Computed values

Calculations on the reaction SiH3CH3* → CH3* + SiH3* on Si-terminated tetragonal WSi2(112) precovered with 8.0 Cl per nm² (1.24 nm² cell) with rev-vdW-DF2 (remark: this method missed its lab check on clean surfaces' barriers; the surface itself rearranges; the layer rearranges into a lower form than its reference; the layer has a lower arrangement that the search missed; counts from the reactant's rearranged layer; the top may be too high, as its layer is in a higher form than the reactant's; may include a further rebuilding of the surface; only an estimate, as no saddle converged) yield an intrinsic activation energy of the surface step, from the adsorbed reactant of 3.06 eV. Calculations on the point defect Sc(Si) in 3C-silicon carbide (net spin 0 μB at charge +1 and 1 μB at charge 0) with r2SCAN meta-GGA (remark: the spin is unsure; may be a broken-symmetry spin state; one charge would lose its carrier to a band; such barriers missed their lab check, and real ones can be far lower) yield a classical activation energy for hole capture at charge 0, from the CC diagram of 0.18 eV. With r²SCAN+rVV10, we obtain for the band of the symmetric N-H stretch of NH2 bonded to Si (one mode per cell) at the reacting site after the step N-H* + HfI4 → N-HfI3* + HI on β-Si3N4(0001) with 6.0 NH2 and 6.0 NH per nm² (1.5 nm² cell) (remark: not checked against measurements; the product may have lower forms) an integrated IR absorption intensity per cell, polarised along the surface normal of 2.5 km/mol. Calculations on an In atom (bonded to 6 O at 2.12 to 2.29 Å) in amorphous In-Ga-O with In:Ga = 3:1 (defect-free, quenched sample 6) with r²SCAN with semicore states (remark: such values missed their lab check, which had only other elements; a learned potential made the glass) yield a QCC C_Q for In-115 of -182 MHz.